formula & symmetry & functional & remark & result \\
\hline
PtNi4Fe & C2/m & DFT (r2SCAN) & - & states at the Fermi level 0.59 per eV per atom \\
cubic Cu3As & - & DFT (r2SCAN) & - & reflectance (450 nm) 48 %; reflectance (550 nm) 53 %; reflectance (633 nm) 56 %; reflectance (650 nm) 57 % \\
Sn2AgSb3 & Cc & r2SCAN+rVV10 & - & electrons per atom (filled shells, Ag 4d) 9.8; band centre from the Fermi level (filled shells, Ag 4d) -4.88 eV; electrons per atom (filled shells, Sn 5s) 1.4; band centre from the Fermi level (filled shells, Sn 5s) -8.20 eV; electrons per atom (filled shells, Sn 5p) 2.4; electrons per atom (filled shells, Sb 5s) 1.7 \\
Sc3PtGa5 & P-62m & DFT (r2SCAN) & - & volume 17.4 Å³/atom \\
YMgCu2 & Amm2 & DFT (r2SCAN) & - & energy of formation -0.15 eV/atom \\
beta-GaBr2 & - & r2SCAN+rVV10 & - & gap slope with pressure -232 meV/GPa; calculated gap slope with log volume 3.05 eV; calculated least direct gap slope with log volume 1.87 eV; hydrostatic bulk modulus 13.2 GPa \\
Ni5As & Cmmm & DFT (r2SCAN) & - & interband ε2 (3 eV) 9.9; interband ε2 (5 eV) 7.9 \\
In2NiYb & Cmcm & DFT (r2SCAN) & One structure of this formula that might lie lower, YbNiIn2 (a second form in space group Cmcm, with 40 atoms in its primitive cell), went uncalculated, so the energy above the hull may be too low & energy above hull 0.0 meV/atom \\
VTaSe4 & C2/m & r2SCAN+rVV10 & - & volume 21.8 Å³/atom \\
La2PdGa2 & C2/m & DFT (r2SCAN) & - & states at the Fermi level 0.34 per eV per atom \\
Ba3Au4Al4 & I-43m & DFT (r2SCAN) & - & volume 25.1 Å³/atom \\
Fe2CoRbBr8 & P1 & r2SCAN+U+rVV10 & - & calculated band gap 0.91 eV \\